Computed values

With r2SCAN+U with independent particles and r2SCAN+U's gap, we obtain for TiVO3 (space group R-3) a spread of the absorption onset energy E_onset between polarisations of 0.00 eV, a high-frequency dielectric constant ε∞ in the independent-particle approximation of 9.43, an absorption coefficient at 589 nm of 33.02 per μm and a theoretical maximum solar cell efficiency for a film 50 nm thick of 20.3 %.
Calculations on MgAl4SiP6 (space group I212121) with r2SCAN yield an enthalpy of formation of -0.65 eV per atom.
With r2SCAN, we obtain for Ge₉O₃N₁₀ (space group P2₁/m) (temperature: 300) a lattice thermal conductivity along the c axis at room temperature (BTE, r2SCAN) of 8.41 W/mK.
With r2SCAN, we obtain for GaPd₂Li (space group P6₃/mmc) a bulk resistivity at room temperature of 8.5 μΩ·cm.